First-principles data

Cs6RbS3 in R-3 by DFT-PBE → calculated smallest direct gap 0.62 eV